Calculated properties

compound & theory & remark & result \\
\hline
the gas-phase ligand exchange RhF6 + TiCl4 → RhClF5 + TiCl3F & PW6B95-D3(BJ)//ωB97X-D3(BJ) & not checked against measurements; the saddle lies below the separated products & activation enthalpy at 298 K (from separated reactants, quartet path) -69.1 kJ/mol \\
gas-phase reaction SiF$_2$(CH$_3$)$_2$ + HF → SiF$_3$CH$_3$ + CH$_4$ & CCSD(T)//ωB97X-D3(BJ) & the same calculation in ωB97M-V missed its lab check on activation energies & activation enthalpy at 298 K (from separated reactants, singlet path) 145.6 kJ/mol \\